Simulation summary

crystal  symmetry  case  theory  remark  result
rhombohedral Fe3TeO6  R3  -  r2SCAN  -  density of states within about 0.2 eV of the Fermi level 0.494 states/eV per atom; spin polarisation near the Fermi level -10.96 %; largest spin moment on one atom 3.902 μB
BaPt5  P6/mmm  -1.5% biaxial strain in the (0001) plane, other dimensions held  LAK  -  density of states within about 0.2 eV of the Fermi level 0.588 states/eV per atom; energy relative to the unstrained cell 8.585 meV/atom; mean in-plane stress, positive in tension -4.312 GPa
WNbS4  -  freestanding sheet  PBE  -  density of states within about 0.2 eV of the Fermi level 0.422 states/eV per atom
orthorhombic ordered NbAs0.5P0.5  Imm2  +1% biaxial strain in (001), no Poisson relaxation  PBE  doubtful  density of states within about 0.2 eV of the Fermi level 0.187 states/eV per atom
Ta2CrN3  P-6  -  PBE  -  density of states within about 0.2 eV of the Fermi level 0.392 states/eV per atom; spin polarisation near the Fermi level 71.45 %; largest spin moment on one atom 1.490 μB
RhCuAl4  P4/mmm  at 10 GPa  LDA  -  density of states within about 0.2 eV of the Fermi level 0.431 states/eV per atom
cubic AlMo2Ru  Fm-3m  lattice fixed to that of RuCo2Al  r2SCAN  -  density of states within about 0.2 eV of the Fermi level 0.937 states/eV per atom; mean Fermi velocity 4.406 10⁵ m/s
WC-type NbN  P-6m2  -  revTPSS  -  density of states within about 0.2 eV of the Fermi level 0.107 states/eV per atom